Calculations on NiAs-type MnSe (P63/mmc) (transition: Néel) with r2SCAN fit to orders yield a mean-field Néel temperature T_N from energy mapping of 619 K, a Curie-Weiss temperature from energy mapping of -913 K, a spin-wave bandwidth (total-energy mapping method) of 66 meV and a spin-wave speed c from a spin model fitted to the energies of magnetic orderings of 30.5 km/s. Experiment gives MnSe (Fm-3m) a Curie-Weiss temperature of -360 K.